First-principles data

hexagonal SiC in P6$_{3}$mc, 4H phase, sheared along [0001] on (11$\bar{2}$0), remaining stresses zero; DFT-r2SCAN; Si-C bond length (most elongated bond of this type) under a shear strain of 17.5% 1.967 angstrom; Si-C bond length (most elongated bond of this type) under a shear strain of 21% 1.991 angstrom; Si-C bond length (most elongated bond of this type) under a shear strain of 24.5% 2.017 angstrom; Si-C bond length (most elongated bond of this type) under a shear strain of 28% 2.047 angstrom; Si-C bond length (most elongated bond of this type) under a shear strain of 31.5% 2.079 angstrom